Simulation summary

compound, space group, system, theory, result
rhombohedral Zn₂SeTe, R3m, -, PBEsol, lattice constant a 4.136 Å; lattice constant c 20.25 Å
rhombohedral RuAl, R3̄m, "Al-site Ga, -1.5% biaxial strain in the (111) plane, 1/16 doping", PBEsol, lattice constant a 4.145 Å; lattice constant c 5.210 Å; mean distance from the doped site to its 8 nearest neighbours 2.554 Å; change in volume per atom 0.043 %
CuPt-type GaInAs₂ (112̄0), -, 6.2-Å-thick slab, r2SCAN, surface energy 0.6 J/m2
orthorhombic YAlO₃, Imma, "neutral Y-site vacancy, 40-atom supercell, referenced to the pure elements", PBEsol, formation energy 12.8 eV